Calculated properties

Calculations on Au3AgIn2 (P3m1) with r²SCAN (remark: doubtful: it includes the strain energy of another functional's geometry) yield an energy of formation of -0.05 eV per atom. With r²SCAN, we obtain for HfWTi2Si4 (Pmm2) a longest distance from Ti to its first shell of neighbours of 3.066 Å. Calculations on TlMgSbBr6 (P312) with GLLB-SC yield a mean electron mass of 1.26 electron masses. With RPA@r2SCAN, we obtain for CuAgP2N4 (I-4) an energy of formation of -0.09 eV per atom. Calculations on monoclinic aluminum orthoniobate (C2/m) (uniaxial strain ε = +1.5% along [010]) with HSE06 (remark: doubtful) yield a mean electron mass of 1.26 electron masses. Calculations on SnGe2O6 (P-31m) with TPSS yield a computed smallest direct gap of 1.349 eV. With HSE06, we obtain for B2PN (I-42d) an elastic constant C33 of 493.4 GPa, an elastic constant C44 of 274.6 GPa, a Poisson's ratio (Hill average) of 0.137, a Vickers hardness (empirical estimate) of 36.53 GPa, a longitudinal speed of sound in a polycrystal of 13.28 km/s and a transverse speed of sound in a polycrystal of 8.608 km/s. Calculations on Ca2ScAgS4 (P2/m) (uniaxial strain ε = +1.2% along [100]) with MACE-MPA-0 (machine-learned potential) yield an energy relative to the unstrained cell of 0.740 meV/atom and a uniaxial stress, positive in tension of 0.930 GPa. Calculations on FePt2Ni (P4/mmm) (+1.5% biaxial strain in the (001) plane) with PET-OMat-S (machine-learned potential) yield an energy relative to the unstrained cell of 4.269 meV/atom and a mean in-plane stress, positive in tension of 3.219 GPa. With GGA-PBEsol, we obtain for aluminium tetraoxycarbide (Al4CO4) (Cmc21) (remark: doubtful) a hole mass (harmonic mean over directions) of 5.270 m_e. With GGA-PBEsol, we obtain for TaPt (Pm-3m) an energy of formation of -0.30 eV per atom. Calculations on Na2LiMnH6 (P-3m1) with PBEsol+SOC yield a net moment of 0.20 μB per atom. Calculations on SrMnBi2 (I-4m2) (at 3 gigapascals) with N12 yield a net moment of 0.00 μB per atom. Calculations on NaInTiF6 (P312) with GGA-PBEsol (remark: without LO-TO splitting) yield a top optical phonon of 569 cm⁻¹. With r²SCAN, we obtain for Sr2CaSn3O9 (Pm) (in the Sr2CaTi3O9 lattice) a mean distance to the nearest neighbour of 2.065 Å and a mean distance from the Sn site to its 6 nearest neighbours of 2.002 Å. Calculations on La2YIn3Te6 (C2/m) with r²SCAN yield a hole mass (harmonic mean over directions) of 0.208 m_e, a shear modulus (Hill average) of 17.82 GPa, a Young's modulus (Hill average) of 44.49 GPa, a Poisson's ratio (Hill average) of 0.248 and a longitudinal speed of sound in a polycrystal of 3.076 km/s. Calculations on gallium sesquitelluride (Ga2Te3) (I41md) with LDA yield a mean electron mass of 0.33 electron masses. Experiment gives Ga2Te3 (α, cubic, F-43m) an electron mass of 0.39 m_e. With r²SCAN, we obtain for Cs2NiTeO6 (P-3m1) (in the Cs2PdTeO6 lattice) a mean distance from the Ni site to its 6 nearest neighbours of 1.946 Å. Calculations on Au2CuIn4 (R-3m) (in the Au2CuSn4 lattice) with HSE06 yield a density of states within about 0.2 eV of the Fermi level of 0.351 states/eV per atom. With r²SCAN, we obtain for ilmenite-type nickel titanium trioxide (R-3 atomic arrangement with 25% mixed pairs) a lattice constant a of 5.030 Å, a lattice constant c of 13.73 Å, a density of 5.119 g/cm³ and a mean distance to the nearest neighbour of 1.906 Å. Measurements on NiTiO3 (hexagonal, R-3) find a density of 5 g/cm³ (298 K). Measurements on NiTiO3 (ilmenite, R-3) find a = 5.044, c = 13.819 Å. Calculations on Ta5W3N6 (C2/m) with HSE12+SOC yield a volume of 11.2 Å³ per atom. Calculations on Zr3Co4Si4 (Immm) (under biaxial strain of -0.8% in the (001) plane) with GGA-PBEsol yield a density of states within about 0.4 eV of the Fermi level of 0.686 states/eV per atom, an energy relative to the unstrained cell of 2.167 meV/atom and a mean in-plane stress, positive in tension of -3.202 GPa. Calculations on MgTiRh4Zn2 (P4/mmm) with LDA yield an energy of formation of -0.62 eV per atom. Calculations on Zr5Ti3Co2Ag6 (I4mm) with r²SCAN yield a density of states within about 0.4 eV of the Fermi level of 0.897 states/eV per atom, a spin polarisation near the Fermi level of 19.41 % and a largest spin moment on one atom of 1.428 μB.